DFT results

[r2SCAN meta-GGA] ZrSi/GaAs(100) interface: interface energy = 0.61 J/m²
[r2SCAN meta-GGA] TiGa3 on SiGe(110): interface energy = 1.05 J/m²
[r2SCAN meta-GGA] LaSe/GaN(000-1) interface: interface energy = 1.03 J/m²
[r2SCAN meta-GGA] Sc/InP(100) interface: interface energy = -3.01 J/m²
[r2SCAN meta-GGA] CaSi on Ga2AsSb(110): interface energy = -0.10 J/m²
[r2SCAN meta-GGA] Zr2Cu/Si(100) interface: interface energy = -1.32 J/m²
[r2SCAN meta-GGA] Cd/AlAs(110) interface: interface energy = 0.79 J/m²
[r2SCAN meta-GGA] WGe2/InGaAs2(001) interface: interface energy = 1.38 J/m²